Formula, Case, Theory, Remark, Result
(2×1) reconstruction of clean Si(001), "band of the symmetric Si-Cl stretch of Cl bonded to Si (one mode per cell) at the reacting site after the step SiH2Cl2(g) → SiHCl2* + H* (at the two atoms of one dimer (bare Si and bare Ge)), 2.4 nm² cell", rev-vdW-DF2, the product may have lower forms, mean length of the stretching bonds 2.069 Å
α-cristobalite SiO2(101) with 4.9 single silanols per nm², "band of the C-H stretch of CH bonded to two C and Hf (5 modes per cell) at the reacting site after the step O-H* + HfCp(NMe2)3 → O-Hf(C5H5)(NMe2)2* + HNMe2, 1.6 nm² cell", PBEsol, the product may have lower forms, mean length of the stretching bonds 1.092 Å
clean Si0.25Ge0.75(001)-2×1, "band of the symmetric Ge-H stretch of GeH3 bonded to Si (one mode per cell) at the reacting site after the step GeH4(g) → GeH3* + H* (at the two atoms of one dimer (bare Si and bare Si)), 2.5 nm² cell", r2SCAN+rVV10, the product may have lower forms, mean length of the stretching bonds 1.532 Å; Cartesian force constant between the bond's two atoms (along the bond) 15.5 eV/Å²
hydroxyl-covered α-Al2O3(1-102) with terminal OH at 4.1/nm² and bridge-bonded OH at 4.1/nm², "band of the O-H stretch of OH bonded to Al (5 modes per cell), 1.2 nm² cell", r2SCAN+rVV10, -, mean length of the stretching bonds 0.958 Å; Cartesian force constant between the bond's two atoms (along the bond) 51.0 eV/Å²
AlN(10-10) with all Al on-top sites singly occupied by NH2 and all N on-top sites by H, "band of the C-H stretch of CH2 bonded to C and N (the highest in wavenumber of 3 such; one mode per cell) at the reacting site after the step N-H* + Hf(NEtMe)4 → N-Hf(NEtMe)3* + HNEtMe, 0.9 nm² cell", rev-vdW-DF2, the product may have lower forms, mean length of the stretching bonds 1.105 Å
hydroxylated m-HfO2(-111) with 2.3 terminal and 2.3 bridging OH groups per nm², "band of the antisymmetric C-O stretch of O bonded to C and Hf (one mode per cell) at the reacting site after the step OH* + CF3COOH → O2CCF3* + H2O, 1.3 nm² cell", rev-vdW-DF2, the product may have lower forms, mean length of the stretching bonds 1.257 Å
"NH2/NH-terminated β-Si3N4(0001) (6.0 NH2 nm⁻², 6.0 NH nm⁻²)", "band of the N-H stretch of hydrogen-bonded NH bonded to two Si (the lower in wavenumber of 2 such; one mode per cell) at the reacting site after the step N-H* + SiMe3Cl → N-SiMe2Cl* + CH4, 1.5 nm² cell", HSE06-D3(BJ), the product may have lower forms, mean length of the stretching bonds 1.029 Å
bare Ru(0001), "band of the antisymmetric C-H stretch of CH3 bonded to Ru and Si (2 modes per cell) at the reacting site before the step Cl* + SiMe3* → SiMe3Cl (earlier: SiMe3Cl dissociates at its bond to Cl), 1.0 nm² cell", PBEsol, -, mean length of the stretching bonds 1.103 Å
germanium (100)-(2×1) surface with one OH group and one hydrogen atom per dimer and the groups lined up on one side of the row, "band of the O-H stretch of OH bonded to Ge (one mode per cell) at the reacting site after the step O-H* + SiMe3(NMe2) → O-SiMe3* + HNMe2, 1.3 nm² cell", r2SCAN+rVV10, the product may have lower forms, mean length of the stretching bonds 0.964 Å; Cartesian force constant between the bond's two atoms (along the bond) 49.2 eV/Å²